Al3NPAs (space group #156) by PET-OMat-S (machine-learned potential) => mean atomic volume 18.0 Å³ per atom
NiCoIrSi6 (space group #156), pressurized to 4.5 GPa by SCAN => mean atomic volume 13.1 Å³ per atom